Calculated properties

Mg₂MnNCl₃ in P3m1, #156; r²SCAN; formation enthalpy -1.5 eV atom⁻¹
Cu₂SeS₄ in C2, #5; PBE; formation enthalpy 0.0 eV atom⁻¹
Tl₂In₄O₇ in P-3, #147; r2SCAN+rVV10; formation enthalpy -1.5 eV atom⁻¹
HfZrPd in Fmmm, #69; PBE; formation enthalpy -0.5 eV atom⁻¹
In₂P₂O₇ in R-3, #148; r2SCAN+U; formation enthalpy -2.2 eV atom⁻¹
Pb(OH)Br in Pnma, #62; r2SCAN+rVV10; formation enthalpy -1.2 eV atom⁻¹
CsRbSe in P4/nmm, #129; PBE; formation enthalpy -1.1 eV atom⁻¹
Cs₂VAs₂ in Ibam, #72; r2SCAN+rVV10; formation enthalpy -0.7 eV atom⁻¹
AgLuS₂ in I4₁md, #109; PBE; formation enthalpy -1.3 eV atom⁻¹
MgSiSe₃ in P4₂/mnm, #136; r2SCAN+rVV10; formation enthalpy -0.8 eV atom⁻¹
CeNi₆In₃ in P6/mmm, #191; PBE; formation enthalpy -0.2 eV atom⁻¹
CoNi₃Be₄ in P4/mmm, #123; r²SCAN; formation enthalpy -0.4 eV atom⁻¹